Simulation summary

formula	symmetry	functional	formation enthalpy [eV/atom]
Sr3PtGa10O20	C2/m	r2SCAN meta-GGA	-2.2
monoclinic C10H8Br2CdCl2N2	#14	r2SCAN+rVV10	-0.2
orthorhombic Pt2FeMn	#65	r2SCAN meta-GGA	-0.5
Li2BaMg2Si2	R-3m	r2SCAN meta-GGA	-0.4
tetragonal GaRhY2	#123	r2SCAN meta-GGA	-0.8
monoclinic GaMg2Sr8	#12	r2SCAN meta-GGA	-0.1
trigonal V2RbAsO8	#147	r2SCAN meta-GGA	-2.2
orthorhombic MoAg3Br8	#21	r2SCAN+U+rVV10	-0.5
monoclinic AgTe2Cl	#14	r2SCAN+rVV10	-0.3
monoclinic Al5Si	#8	r2SCAN meta-GGA	0.1
orthorhombic Mo2YbKO8	#60	r2SCAN meta-GGA	-2.5
orthorhombic CuPt3Mn	#63	r2SCAN meta-GGA	-0.4
rhombohedral Fe9ZrY2	#166	r2SCAN meta-GGA	0.0
LaAg2GaSn	P4/nmm	r2SCAN meta-GGA	-0.5
tetragonal Au2Mg9Ba	#141	r2SCAN meta-GGA	-0.3
Zr2Co2Sn	P4/mbm	r2SCAN meta-GGA	-0.4